scalar-relativistic r2SCAN run on an isolated pair of neutral Xe and Pb atoms, lowest electronic state found, the interaction energy over the bare nuclei's repulsion (remark: not checked against measurements; lacks spin-orbit coupling, which matters here) finished: φ(r = 1.2 Å) = 0.00320, φ(r = 1.3 Å) = 0.00236, φ(r = 1.4 Å) = 0.00175, φ(r = 1.5 Å) = 0.00132, φ(r = 1.6 Å) = 0.000993, φ(r = 1.8 Å) = 0.000563